Calculated properties

Formula & Symmetry & Functional & Calculated band gap E$_g$ [eV] \\
\hline
Ca2AgBiTe4 & P2/m & r²SCAN+rVV10 & 0.77 \\